rhombohedral Rb₃Tl₃PuBr₈ [R3̄m] was studied in r²SCAN+rVV10, where its nearest-neighbour Pu–Br distance equals 3.02 Å, its nearest-neighbour Tl–Br distance equals 3.32 Å and its nearest-neighbour Rb–Br distance equals 3.38 Å. Within DFT (r2SCAN), hexagonal Y₂ZrCu₆ [P6/mmm] is found to have a volume of 17 Å³/atom. SrPt2Sb2 [C2/m] was studied in DFT (r2SCAN), where its Pt 5d PDOS per atom integrated over occupied states equals 9.2, its centroid of the occupied Pt 5d PDOS (E_F = 0) equals -3.59 eV, its Sb 5s PDOS per atom integrated over occupied states equals 1.7, its centroid of the occupied Sb 5s PDOS (E_F = 0) equals -10.08 eV, its Sb 5p PDOS per atom integrated over occupied states equals 3.6 and its centroid of the occupied Sb 5p PDOS (E_F = 0) equals -4.05 eV. cubic Rb₂HgPdF₆ [Fm3̄m] was studied in DFT (r2SCAN), where its mean atomic spin moment of palladium including its induced spin density equals 2 Bohr magnetons. Within DFT (r2SCAN), tetragonal Y₂Ni₃AuSi₄ [P4̄m2] is found to have a reflectance at 450 nm of 46 %, a reflectance at 550 nm of 45 %, a reflectance at 633 nm of 47 % and a reflectance at 650 nm of 48 %. Within DFT (r2SCAN), Mg2Ir2Sn [Immm] is found to have a formation energy from the elements of -0.4 eV atom⁻¹. rhombohedral Bi₂SnSe₄ [R3̄m] was studied in r²SCAN+rVV10, where its elastic constant C11 equals 86.2 GPa, its elastic constant C12 equals 24.7 GPa, its elastic constant C13 equals 23.0 GPa, its elastic constant C33 equals 42.0 GPa, its elastic constant C44 equals 23.5 GPa and its elastic constant C14 equals 11.7 GPa. Ti4Ni3Pd [R-3m] was studied in DFT (r2SCAN), where its average atomic basin volume of titanium from Bader analysis equals 10.4 Å^3, its average atomic basin volume of nickel from Bader analysis equals 16.8 Å^3 and its average atomic basin volume of palladium from Bader analysis equals 20.1 Å^3.